Formula; Space group; System; Functional; Remark; Strong-absorption onset (α = 10 μm⁻¹) [eV]; Reflectivity at 589 nm [%]; Refractive index at 589 nm; k (589 nm); Refractive index at 193 nm; k (193 nm); observed
As4PbS8; F-43m; at 4.5 GPa; TASK; doubtful: so small a gap may close between the k-points; 1.336; 30.36; 3.404; 0.396; 1.413; 2.241; -
Na3Ag3As2; R-3m; -; GW (G0W0 from r2SCAN); -; 1.528; 41.08; 3.678; 1.757; 1.080; 1.612; -
Cs4Au2PBi; Amm2; on the lattice of Cs4Ag2PBi; DD-RSH-CAM; -; 2.170; 30.30; 3.419; 0.305; 1.050; 1.176; -
orthorhombic PbCsBr3; -; -1.6% [010] uniaxial strain; MGGAC; -; 4.575; 10.64; 1.968; 0.000; 1.856; 1.325; -
ZnO; #156; +2.4% (0001) biaxial strain; DFT-r2SCAN; -; 3.049; 12.65; 2.046; 0.301; 2.010; 0.458; unstrained ZnO (phase not stated): refractive index 1.99 (powder, pigment, direction-averaged)
Cu2CoI4; Fmm2; -; HLE16; -; 1.150; 11.74; 1.750; 0.607; 2.169; 0.766; -
Nb2Mg3O8; #12; -2% [100] uniaxial strain; DFT-r2SCAN; -; 5.277; 11.43; 2.021; 0.000; 2.300; 1.051; -
SrN6; #11; -; DFT-HSE06; -; 5.632; 10.16; 1.935; 0.000; 3.282; 1.502; -
BiSr2SbO6; #148; using the Ca2BiSbO6 cell parameters; DFT-HSE06; -; 4.253; 12.09; 2.066; 0.000; 2.314; 0.758; -
Sr2OTe; #129; P = 8 GPa; DFT-HSE06; -; 3.874; 15.85; 2.323; 0.000; 2.363; 1.135; -
In3Al2P3Sb2; Imm2; -; mBEEF; -; 2.319; 33.15; 3.685; 0.317; 1.222; 2.316; -
PbSrPCl; #25; -; evGW0@r2SCAN; -; 2.769; 20.43; 2.650; 0.001; 1.446; 1.724; -